Simulation summary

Formula & Symmetry & System & Functional & net spin moment [μB per atom] \\
\hline
TiWMoCo & Imm2 & +1% uniaxial strain along [010] & HSE06 & 0.38 \\